[the study of adsorption in HSE06 (starting from r2SCAN+rVV10's structures)] monoclinic Cs3SbI(001) slab (#12): E_ads of CO (HSE06) = -0.04 eV
[r²SCAN] K2HfF6 (C2/c): ε∞ (r2SCAN) = 2.22